At the LAK on r²SCAN geometries level, a Ga atom (bonded to 4 O; 3.76 Å from the defect) at an O vacancy (charge 0; the missing O was bonded to 1 In, 1 Ga and 2 Zn; nearest metals Ga at 1.7 Å, Zn at 1.7 Å, In at 2.6 Å, Zn at 2.8 Å and Ga at 3.7 Å) in amorphous InGaZnO4 generated with a cooling rate of 3 K/ps (remark: such values missed their lab check; a learned potential made the glass) shows a quadrupole coupling C_Q of ⁷¹Ga of 28.2 MHz. According to HSE06 on r²SCAN geometries, a Ga atom (bonded to 5 O at 1.84 to 2.13 Å) in amorphous In-Ga-Zn oxide (In:Ga:Zn = 3:1:1) (defect-free, quenched sample 1) (remark: such values missed their lab check; a learned potential made the glass) has a quadrupole coupling C_Q of ⁷¹Ga of -15.7 MHz. At the DFT (r2SCAN) level, a Ga atom (bonded to 4 O at 1.84 to 1.89 Å) in a-In–Ga–Zn–O with cation ratio In:Ga:Zn = 1:3:6 (defect-free, quenched sample 4) (remark: such values missed their lab check; a learned potential made the glass) shows a quadrupole coupling C_Q of ⁷¹Ga of -7.8 MHz and a field-gradient asymmetry η of 0.80. At the DFT (r2SCAN) level, a Ga atom (bonded to 4 O; 3.82 Å from the defect) at an O vacancy (charge 0; the missing O was bonded to 3 Ga; nearest metals Ga at 1.4 Å, Ga at 1.6 Å, Ga at 2.3 Å, Zn at 3.2 Å and Ga at 3.3 Å) in amorphous Ga-Zn mixed oxide with a molar Ga-to-Zn ratio of 2:1 (remark: such values missed their lab check; a learned potential made the glass) shows a quadrupole coupling C_Q of ⁷¹Ga of 23.8 MHz and a field-gradient asymmetry η of 0.78. At the DFT (r2SCAN) level, a Ga atom (with a share of the trapped electrons; neighbours O at 1.89, 1.94, 1.95 and 2.07 Å; nearest metal In at 2.75 Å; 1.75 Å from the defect) at an O vacancy (charge 0; the missing O was bonded to 1 In and 2 Ga; nearest metals In at 1.6 Å, Ga at 1.7 Å, Ga at 2.1 Å, Ga at 3.5 Å and Ga at 3.7 Å) in a-In–Ga–Zn–O with cation ratio In:Ga:Zn = 1:2:1 (remark: such values missed their lab check; a learned potential made the glass) shows a quadrupole coupling C_Q of ⁷¹Ga of 21.8 MHz and a field-gradient asymmetry η of 0.14. According to HSE06 on r²SCAN geometries, a Ga atom (bonded to 4 O; to 5 O without the defect; 3.41 Å from the defect) at an O vacancy (charge 0; the missing O was bonded to 3 Ga; nearest metals Ga at 1.3 Å, Ga at 1.8 Å, Ga at 1.9 Å, Ga at 3.2 Å and Ga at 3.4 Å) in Ga2O3 in the amorphous phase (remark: such values missed their lab check; a learned potential made the glass; includes a lasting rearrangement of the glass; the sign means little, as η is near 1) has a quadrupole coupling C_Q of ⁷¹Ga of -20.8 MHz. At the DFT (r2SCAN) level, a Ga atom (bonded to 4 O at 1.85 to 1.86 Å) in amorphous In-Ga mixed oxide with a molar In-to-Ga ratio of 1:2 (defect-free, quenched sample 1) (remark: such values missed their lab check; a learned potential made the glass; the sign means little, as η is near 1) shows a quadrupole coupling C_Q of ⁷¹Ga of -13.6 MHz and a field-gradient asymmetry η of 0.94. At the r²SCAN with semicore states level, a Ga atom (bonded to 5 O at 1.83 to 2.03 Å) in amorphous In-Ga oxide (In:Ga = 2:1) (defect-free, quenched sample 1) (remark: such values missed their lab check; a learned potential made the glass) shows a quadrupole coupling C_Q of ⁷¹Ga of 7.1 MHz. According to DFT (r2SCAN), a Ga atom (bonded to 4 O; 3.74 Å from the defect) at an O vacancy (charge 0; the missing O was bonded to 4 In; nearest metals In at 1.6 Å, In at 2.0 Å, In at 2.2 Å, In at 2.6 Å and Ga at 3.7 Å) in a-In–Ga–Zn–O with cation ratio In:Ga:Zn = 4:1:1 (remark: such values missed their lab check; a learned potential made the glass; it may ionize in a larger cell) has a quadrupole coupling C_Q of ⁷¹Ga of 13.5 MHz and a field-gradient asymmetry η of 0.26. At the HSE06 on r²SCAN geometries level, a Ga atom (bonded to 4 O at 1.78 to 1.92 Å) in a-In–Ga–Zn–O with cation ratio In:Ga:Zn = 2:3:1 (defect-free, quenched sample 1) (remark: such values missed their lab check; a learned potential made the glass) shows a quadrupole coupling C_Q of ⁷¹Ga of 23.1 MHz. According to LAK on r²SCAN geometries, a Ga atom (bonded to 4 O; 2.89 Å from the defect) at interstitial H (charge -1; as a hydroxyl; nearest metals Zn at 2.4 Å, Zn at 2.4 Å, Zn at 2.4 Å, Ga at 2.9 Å and Zn at 2.9 Å) in amorphous Ga-Zn mixed oxide with a molar Ga-to-Zn ratio of 1:5 (remark: such values missed their lab check; a learned potential made the glass; metals trap two of the electrons, and in HSE06 such forms are almost never as stable as charge +1) has a quadrupole coupling C_Q of ⁷¹Ga of 14.5 MHz. At the LAK on r²SCAN geometries level, a Ga atom (bonded to 5 O at 1.88 to 1.95 Å) in amorphous Ga-Zn mixed oxide with a molar Ga-to-Zn ratio of 5:1 (defect-free, quenched sample 2) (remark: such values missed their lab check; a learned potential made the glass) shows a quadrupole coupling C_Q of ⁷¹Ga of 17.4 MHz. At the DFT (r2SCAN) level, a Ga atom (bonded to 5 O; 3.36 Å from the defect) at interstitial H (charge -1; as H on metal; nearest metals Zn at 1.6 Å, In at 1.9 Å, In at 3.0 Å, Zn at 3.3 Å and Zn at 3.3 Å) in a-In–Ga–Zn–O with cation ratio In:Ga:Zn = 2:2:1 (remark: such values missed their lab check; a learned potential made the glass; usually not the lowest form at this charge; includes a lasting rearrangement of the glass) shows a quadrupole coupling C_Q of ⁷¹Ga of 13.4 MHz and a field-gradient asymmetry η of 0.68. At the r²SCAN with semicore states level, a Ga atom (bonded to 5 O at 1.87 to 2.08 Å) in amorphous In-Ga-Zn oxide (In:Ga:Zn = 2:1:3) (defect-free, quenched sample 1) (remark: such values missed their lab check; a learned potential made the glass) shows a quadrupole coupling C_Q of ⁷¹Ga of -11.4 MHz. At the HSE06 on r²SCAN geometries level, a Ga atom (bonded to 5 O at 1.87 to 2.07 Å) in a-In–Ga–Zn–O with cation ratio In:Ga:Zn = 5:1:3 (defect-free, quenched sample 3) (remark: such values missed their lab check; a learned potential made the glass) shows a quadrupole coupling C_Q of ⁷¹Ga of -11.5 MHz. At the LAK on r²SCAN geometries level, a Ga atom (bonded to 5 O; 3.76 Å from the defect) at interstitial H (charge +1; as a hydroxyl; nearest metals In at 2.8 Å, Ga at 2.9 Å, In at 2.9 Å, In at 3.1 Å and In at 3.1 Å) in amorphous In-Ga mixed oxide with a molar In-to-Ga ratio of 3:1 (remark: such values missed their lab check; a learned potential made the glass; includes a lasting rearrangement of the glass) shows a quadrupole coupling C_Q of ⁷¹Ga of -12.2 MHz. According to HSE06 on r²SCAN geometries, a Ga atom (neighbours O at 1.86, 1.87 and 1.89 Å; H at 1.64 Å; nearest metal Ga at 3.22 Å; 1.64 Å from the defect) at an O vacancy holding two H (charge +2; as one H on metal and a hydroxyl; the missing O was bonded to 1 In and 3 Ga; nearest metals Ga at 1.9 Å, Ga at 2.2 Å, Ga at 2.3 Å, In at 2.5 Å and Ga at 3.6 Å) in amorphous In-Ga mixed oxide with a molar In-to-Ga ratio of 1:5 (remark: such values missed their lab check; a learned potential made the glass) has a quadrupole coupling C_Q of ⁷¹Ga of -7.2 MHz and a field-gradient asymmetry η of 0.88. According to LAK on r²SCAN geometries, a Ga atom (bonded to 5 O at 1.88 to 2.09 Å) (the higher in coupling of 2 such) in amorphous In-Ga oxide (In:Ga = 1:1) (defect-free, quenched sample 1) (remark: such values missed their lab check; a learned potential made the glass) has a quadrupole coupling C_Q of ⁷¹Ga of -8.1 MHz. According to DFT (r2SCAN), a Ga atom (bonded to 4 O at 1.81 to 1.89 Å) in a-In–Ga–Zn–O with cation ratio In:Ga:Zn = 1:1:2 (defect-free, quenched sample 4) (remark: such values missed their lab check; a learned potential made the glass) has a quadrupole coupling C_Q of ⁷¹Ga of 20.4 MHz and a field-gradient asymmetry η of 0.78. According to HSE06 on r²SCAN geometries, a Ga atom (bonded to 5 O; 3.99 Å from the defect) at interstitial H (charge -1; as H on metal; nearest metals Zn at 1.6 Å, Ga at 1.8 Å, Ga at 2.7 Å, Ga at 3.4 Å and Ga at 3.4 Å) in a-In–Ga–Zn–O with cation ratio In:Ga:Zn = 1:4:1 (remark: such values missed their lab check; a learned potential made the glass; usually not the lowest form at this charge) has a quadrupole coupling C_Q of ⁷¹Ga of 19.7 MHz. According to HSE06 on r²SCAN geometries, a Ga atom (bonded to 4 O at 1.81 to 1.96 Å) in amorphous Ga-Zn mixed oxide with a molar Ga-to-Zn ratio of 1:1 (defect-free, quenched sample 1) (remark: such values missed their lab check; a learned potential made the glass) has a quadrupole coupling C_Q of ⁷¹Ga of 25.6 MHz. According to LAK on r²SCAN geometries, a Ga atom (bonded to 4 O; 3.75 Å from the defect) at interstitial H (charge -1; as H on metal; nearest metals Ga at 1.6 Å, Ga at 2.5 Å, Zn at 2.8 Å, Zn at 2.9 Å and Zn at 3.4 Å) in amorphous In-Ga-Zn oxide (In:Ga:Zn = 1:3:2) (remark: such values missed their lab check; a learned potential made the glass; usually not the lowest form at this charge; includes a lasting rearrangement of the glass) has a quadrupole coupling C_Q of ⁷¹Ga of -19.4 MHz.